Computed values

Q: What does rev-vdW-DF2 give for orthorhombic PdS2 (space group Pbca) (-1.5% biaxial strain in the (001) plane, other dimensions held) (remark: doubtful)?
A: The density of states within about 0.4 eV of the Fermi level is 0.144 states/eV per atom.

Q: What does rev-vdW-DF2 give for W<sub>3</sub>NbS<sub>5</sub>Se<sub>3</sub> (space group P3m1, trigonal)?
A: The density of states within about 0.4 eV of the Fermi level is 0.249 states/eV per atom.

Task: estimate the BLYP result for Ta<sub>3</sub>Al<sub>3</sub>C<sub>5</sub> (tantalum aluminum carbide) (space group P6<sub>3</sub>/mmc, hexagonal).
Answer: density of states within about 0.4 eV of the Fermi level 0.261 states/eV per atom

Task: estimate the DFT-LDA result for SbBN<sub>2</sub> (space group P3m1, trigonal).
Answer: density of states within about 0.4 eV of the Fermi level 0.189 states/eV per atom

Task: estimate the DFT (r2SCAN) result for intermetallic Fe<sub>2</sub>Tl (space group Cmmm, orthorhombic) (remark: not the ground state).
Answer: density of states within about 0.4 eV of the Fermi level 0.514 states/eV per atom and largest spin moment on one atom 2.732 μB

Q: What does DFT (r2SCAN) give for Ga<sub>4</sub>Al<sub>2</sub>N<sub>3</sub>Sb<sub>3</sub> (space group Cm, monoclinic) (remark: doubtful)?
A: The density of states within about 0.4 eV of the Fermi level is 0.220 states/eV per atom.

Q: What does DFT (PBE) give for HfTa<sub>3</sub>O<sub>8</sub> (hafnium tantalum oxide) (space group C2/m, monoclinic)?
A: The density of states within about 0.4 eV of the Fermi level is 0.448 states/eV per atom.

Task: estimate the DFT-LDA result for Ru<sub>2</sub>CoNiSi<sub>8</sub> (ruthenium cobalt nickel silicide) (space group Cm, monoclinic).
Answer: density of states within about 0.4 eV of the Fermi level 0.296 states/eV per atom

Q: What does vdW-DF-cx give for Hf<sub>2</sub>Zr<sub>3</sub>Ti<sub>3</sub>N<sub>8</sub> (hafnium zirconium titanium nitride) (space group P2/m, monoclinic) (biaxial ε<sub>∥</sub> = -3%, (001) plane)?
A: The density of states within about 0.4 eV of the Fermi level is 0.329 states/eV per atom, the energy relative to the unstrained cell is 45.13 meV/atom and the mean in-plane stress, positive in tension is -24.02 GPa.

Q: What does DFT (r2SCAN) give for TaNbMoP<sub>3</sub> (tantalum niobium molybdenum phosphide) (space group Amm2, orthorhombic) (-2% uniaxial strain parallel to [100])?
A: The density of states within about 0.4 eV of the Fermi level is 0.337 states/eV per atom, the energy relative to the unstrained cell is 6.092 meV/atom and the uniaxial stress, positive in tension is -6.606 GPa.

Task: estimate the DFT (r2SCAN) result for In<sub>3</sub>Ag<sub>5</sub>O<sub>4</sub> (indium silver oxide) (space group C2/m, monoclinic) (at 6 gigapascals).
Answer: density of states within about 0.4 eV of the Fermi level 0.254 states/eV per atom

Task: estimate the DFT-LDA result for WSn3STe7 (space group Pm) (on the lattice of WMo3STe7).
Answer: density of states within about 0.4 eV of the Fermi level 0.498 states/eV per atom

Task: estimate the rev-vdW-DF2 result for TaGe<sub>2</sub>Sb (space group P3m1, trigonal).
Answer: density of states within about 0.4 eV of the Fermi level 0.556 states/eV per atom

Task: estimate the DFT (PBEsol) result for Ca2TaO4 (space group Cmce).
Answer: density of states within about 0.4 eV of the Fermi level 0.358 states/eV per atom

Q: What does WC give for Mn3AlC (space group Pm-3m) (spins ferromagnetic)?
A: The density of states within about 0.4 eV of the Fermi level is 0.862 states/eV per atom, the spin polarisation near the Fermi level is -31.77 % and the largest spin moment on one atom is 1.367 μB.
In experiments on Mn3AlC (perovskite type, Pm-3m), the ordered moment is 1.25 μB (for Mn).

Task: estimate the DFT (PBE) result for MoReS<sub>4</sub> (molybdenum rhenium sulfide) (space group Pmma, orthorhombic) (+3% axial strain along [010] at fixed cross-section).
Answer: density of states within about 0.4 eV of the Fermi level 0.458 states/eV per atom

Q: What does DFT (PBE) give for AuAg<sub>8</sub>In<sub>2</sub>Sb (gold silver indium antimonide) (space group Amm2, orthorhombic) (+1.6% equibiaxial strain in (001), other strain components zero)?
A: The density of states within about 0.4 eV of the Fermi level is 0.319 states/eV per atom, the energy relative to the unstrained cell is 4.769 meV/atom and the mean in-plane stress, positive in tension is 2.374 GPa.

Task: estimate the DFT (PBE) result for Si8C7Ge (space group Pm) (+1% biaxial strain in the (100) plane).
Answer: density of states within about 0.4 eV of the Fermi level 0.073 states/eV per atom, energy relative to the unstrained cell 2.688 meV/atom and mean in-plane stress, positive in tension 3.782 GPa

Task: estimate the LAK result for V<sub>2</sub>H (vanadium hydride) (space group I4<sub>1</sub>/amd, tetragonal).
Answer: density of states within about 0.4 eV of the Fermi level 0.643 states/eV per atom

Q: What does PBE+D3(BJ) give for W3ReS4Se4 (space group P3m1) (+1% biaxial strain in the (0001) plane)?
A: The density of states within about 0.4 eV of the Fermi level is 0.248 states/eV per atom, the energy relative to the unstrained cell is 2.185 meV/atom and the mean in-plane stress, positive in tension is 1.982 GPa.

Task: estimate the optB88-vdW result for TiTaWN3 (space group Pm) (at 4.5 GPa).
Answer: density of states within about 0.4 eV of the Fermi level 0.212 states/eV per atom

Task: estimate the r2SCAN+SOC result for WZrTi<sub>2</sub>Si<sub>8</sub> (tungsten zirconium titanium silicide) (space group Amm2, orthorhombic).
Answer: density of states within about 0.4 eV of the Fermi level 0.379 states/eV per atom

Q: What does DFT (PBEsol) give for HfZrNbN<sub>3</sub> (hafnium zirconium niobium nitride) (space group P-3m1, trigonal)?
A: The density of states within about 0.4 eV of the Fermi level is 0.343 states/eV per atom.

Task: estimate the BLYP result for Pt<sub>3</sub>Ni<sub>5</sub>Ge<sub>3</sub>Si<sub>5</sub> (space group Pm, monoclinic) (biaxial ε<sub>∥</sub> = +1%, (001) plane).
Answer: density of states within about 0.4 eV of the Fermi level 0.294 states/eV per atom

Task: estimate the DFT (PBE) result for VWO<sub>4</sub> (vanadium tungsten oxide) (space group Pc, monoclinic).
Answer: density of states within about 0.4 eV of the Fermi level 0.363 states/eV per atom and spin polarisation near the Fermi level -1.39 %

Task: estimate the DFT (PBEsol) result for Ti<sub>5</sub>NbC<sub>3</sub>N<sub>3</sub> (space group Cm, monoclinic) (-2.4% axial strain along [100] at fixed cross-section).
Answer: density of states within about 0.4 eV of the Fermi level 0.324 states/eV per atom, energy relative to the unstrained cell 10.05 meV/atom and uniaxial stress, positive in tension -13.50 GPa

Q: What does DFT (r2SCAN) give for TaW<sub>3</sub>S<sub>4</sub>Se<sub>4</sub> (space group P3m1, trigonal) (-0.5% uniaxial strain parallel to [1-100])?
A: The density of states within about 0.4 eV of the Fermi level is 0.186 states/eV per atom.

Task: estimate the DFT (r2SCAN) result for Ti<sub>3</sub>V<sub>2</sub>Ge<sub>3</sub> (titanium vanadium germanide) (space group P6<sub>3</sub>/mcm, hexagonal) (-0.8% uniaxial strain parallel to [0001]).
Answer: density of states within about 0.4 eV of the Fermi level 0.666 states/eV per atom, energy relative to the unstrained cell 1.101 meV/atom and uniaxial stress, positive in tension -2.792 GPa

Q: What does DFT (PBE) give for ZrNbN<sub>2</sub> (zirconium niobium nitride) (space group P3m1, trigonal) (applied [11-20]–[1-100] shear of +6.75%)?
A: The density of states within about 0.4 eV of the Fermi level is 0.416 states/eV per atom, the energy relative to the unstrained cell is 23.59 meV/atom and the shear stress is 9.726 GPa.

Q: What does DFT-LDA give for Eu<sub>4</sub>Ag<sub>3</sub>InAs<sub>4</sub> (europium silver indium arsenide) (space group P-6m2, hexagonal) (at 1.5 gigapascals) (remark: doubtful)?
A: The density of states within about 0.4 eV of the Fermi level is 1.028 states/eV per atom and the spin polarisation near the Fermi level is 71.11 %.

Q: What does DFT (PBE) give for CoNi<sub>3</sub>Si<sub>8</sub> (cobalt nickel silicide) (space group Pmmm, orthorhombic) (biaxial ε<sub>∥</sub> = -2%, (001) plane)?
A: The density of states within about 0.4 eV of the Fermi level is 0.198 states/eV per atom, the energy relative to the unstrained cell is 9.415 meV/atom and the mean in-plane stress, positive in tension is -5.822 GPa.

Task: estimate the DFT (PBEsol) result for intermetallic Fe<sub>2</sub>PdNi<sub>9</sub> (space group Cmmm, orthorhombic).
Answer: density of states within about 0.4 eV of the Fermi level 1.052 states/eV per atom, spin polarisation near the Fermi level -53.10 % and largest spin moment on one atom 2.801 μB